Simulation summary

| compound | system | method | remark | energy relative to the bulk monoclinic (P21/c) phase and free H2O at 0 K [meV per cation] | energy of the crystal that it was cut from relative to the bulk monoclinic (P21/c) phase [meV per cation] |
|---|---|---|---|---|---|
| free-standing (100) slab of polar orthorhombic (Pca21) Hf0.5Zr0.5O2 with 4 cation layers | polar axis c, Hf and Zr in alternate planes, with 2 H2O taken up on each face per 26 Å² cell | r2SCAN+rVV10 | not checked against measurements | 19.4 | 38.7 |
| free-standing (101) slab of tetragonal (P42/nmc) ZrO2 with 5 cation layers | indexed on a 3.6 × 3.6 × 5.2 Å cell, with 5 H2O taken up on each face per 45 Å² cell | PBEsol on r2SCAN+rVV10 geometries | not checked against measurements | -91.3 | 78.7 |
| free-standing (101) slab of tetragonal (P42/nmc) HfO2 with 6 cation layers | indexed on a 3.6 × 3.6 × 5.2 Å cell, with 2 H2O taken up on each face per 45 Å² cell | PBEsol on r2SCAN+rVV10 geometries | not checked against measurements | 178.5 | 134.8 |